formula, space group, theory, average volume per atom [Å3/atom]
In1 Sr1, "C2/m, monoclinic", PET-OMat-S (machine-learned potential), 37
Ba1 Ga1 H1 Sn1, "P3m1, trigonal", MACE-MPA-0 (machine-learned potential), 24
Al1 Mo1, "Fd-3m, cubic", SevenNet-l3i5 (machine-learned potential), 15
Ca5 Li1, "P-1, triclinic", HSE06, 40